herzenbergite (SnS), at T = 300 K / r2SCAN+rVV10 / frequency below which heat is carried (50%) 46 cm-1 / frequency below which heat is carried (90%) 107 cm-1
Ir3Si in I4/mcm, at T = 300 K / r2SCAN / frequency below which heat is carried (50%) 84 cm-1 / frequency below which heat is carried (90%) 173 cm-1
Hf2ZrNi4As4 in Pm, at 300 K / r2SCAN / frequency below which heat is carried (50%) 50 cm-1 / frequency below which heat is carried (90%) 100 cm-1
Bi2Se2S in R-3m, at T = 600 K / r2SCAN+rVV10 / frequency below which heat is carried (50%) 29 cm-1 / frequency below which heat is carried (90%) 110 cm-1
PtF4 in Fdd2, at 600 K / r2SCAN / frequency below which heat is carried (50%) 38 cm-1 / frequency below which heat is carried (90%) 112 cm-1
Zr5Si4 in P41212, at 300 K / r2SCAN / frequency below which heat is carried (50%) 63 cm-1 / frequency below which heat is carried (90%) 102 cm-1
BeP2 in P41212, at T = 300 K / r2SCAN / frequency below which heat is carried (50%) 92 cm-1 / frequency below which heat is carried (90%) 164 cm-1
SrRuIrO6 in P312, at T = 600 K / r2SCAN / frequency below which heat is carried (50%) 62 cm-1 / frequency below which heat is carried (90%) 168 cm-1
CsSnS3 in P-1, at T = 300 K / r2SCAN+rVV10 / frequency below which heat is carried (50%) 26 cm-1 / frequency below which heat is carried (90%) 144 cm-1
VSiO(PO4)2 in P4/ncc, at T = 600 K / r2SCAN+U / frequency below which heat is carried (50%) 56 cm-1 / frequency below which heat is carried (90%) 528 cm-1
chalcopyrite MgGeAs2, at T = 300 K / r2SCAN / frequency below which heat is carried (50%) 47 cm-1 / frequency below which heat is carried (90%) 104 cm-1
chalcopyrite ZnSnAs2 in I-42d, at T = 300 K / r2SCAN+rVV10 / frequency below which heat is carried (50%) 40 cm-1 / frequency below which heat is carried (90%) 98 cm-1
Ba6SnNb4O18 in R-3m, at T = 600 K / r2SCAN / frequency below which heat is carried (50%) 48 cm-1 / frequency below which heat is carried (90%) 296 cm-1
Rh in Fm-3m, at 300 K / r2SCAN / frequency below which heat is carried (50%) 146 cm-1 / frequency below which heat is carried (90%) 187 cm-1
PrYbS3 in Cmcm, at 300 K / r2SCAN / frequency below which heat is carried (50%) 49 cm-1 / frequency below which heat is carried (90%) 123 cm-1
Ba2LaAlTe5 in Cmc21, at 300 K / r2SCAN+rVV10 / frequency below which heat is carried (50%) 31 cm-1 / frequency below which heat is carried (90%) 88 cm-1